Computed values

The (112) surface of Pd5AuSn2 (space group P4/mmm) was studied in RPBE (remark: on (112), next to Pd), where its dissociative adsorption barrier of gas-phase H2 (RPBE) equals 0.43 eV, its H2 dissociation TS energy (RPBE) equals 0.43 eV and its DFT-RPBE energy of side-by-side H2 dissociation products equals -0.45 eV. thorium nitride fluoride (ThNF) (space group R-3m) was studied in r2SCAN+rVV10, where its G-modulus equals 68 GPa and its Young's modulus E equals 179 GPa. ScPd7 (112) (space group I4/mmm) was studied in DFT (r2SCAN), where its electron work function equals 4.60 eV. Within DFT (PBEsol), ScGe2 (space group Cmcm) is found to have a bulk modulus K of 90 GPa. Within DFT (r2SCAN), Fe5AsTe3 (space group P4mm) is found to have a D_calc of 6.56 g cm⁻³, an energy relative to competing phases of 62 meV/atom, an atomization energy per atom of 3.72 eV per atom and a DOS at the Fermi level of 0.40 per eV per atom. Within r2SCAN+D4, Nb2CI2 (space group P-3m1) is found to have a D_calc of 6.94 g cm⁻³, an energy relative to competing phases of 122 meV/atom and a DOS at the Fermi level of 0.19 per eV per atom. Within DFT (r2SCAN), TiSi17N24 (100) (space group Pm) is found to have a surface energy of 2.26 J/m2. SrAu4Zn2 (312) (space group I4/mmm) was studied in DFT (r2SCAN), where its electron work function equals 3.92 eV.